formula, case, method, displacement of the primary knock-on atom from its lattice site at 37.16 fs [angstrom], displacement of the primary knock-on atom from its lattice site at 54.68 fs [angstrom], displacement of the primary knock-on atom from its lattice site at 83.12 fs [angstrom], displacement of the primary knock-on atom from its lattice site at 123.6 fs [angstrom], displacement of the primary knock-on atom from its lattice site at 183.64 fs [angstrom], displacement of the primary knock-on atom from its lattice site at 275.7 fs [angstrom]
Si2N2O, "recoiling Si atom, sinoite structure, axes c < b < a, bonded to 3 N and 1 O, 200-atom cell at 0 K, kicked along [0.15 0.22 -1], 48° from pointing at a bonded neighbour, on a line that passes 0.8 Å from the N atom 3.1 Å ahead, one trajectory after a recoil of 61.6 eV", r2SCAN molecular dynamics, 2.52, 2.47, 2.01, 1.46, 1.58, 1.03